Simulation summary

Within r2SCAN, a Zn_Au center in tetragonal Au2In3Sb in No. 115 (1 in 8) is found to have a lattice constant a of 4.700 Å, a lattice constant c of 6.635 Å, a mean distance from the doped site to its 8 nearest neighbours of 2.859 Å and a change in volume per atom of -0.208 %.

Within GAM, a V_O (q = 0) center (6-fold site) in tetragonal Sr2RuZnO6 in No. 87 (40-atom cell) is found to have a density of states within about 0.4 eV of the Fermi level of 0.348 states/eV per atom, a spin polarisation near the Fermi level of 56.60 %, a net spin moment of the cell of 8.585 μB and a largest spin moment on one atom of 1.830 μB.

triclinic Cs6Sn2BiSb5 in No. 1 was studied in PBEsol (remark: doubtful: it relaxed to a cell whose proportions differ from the given one's by over 8%), where its energy of mixing from Cs3SnSb3 and Cs3SnBi3 in the Cm structure equals -2.296 meV/atom.

Within HISS, an Al_Zn center (5-fold site) in tetragonal Ca2Pt4Zn3Sn in No. 115 (1 in 12) is found to have a density of states within about 0.4 eV of the Fermi level of 0.273 states/eV per atom.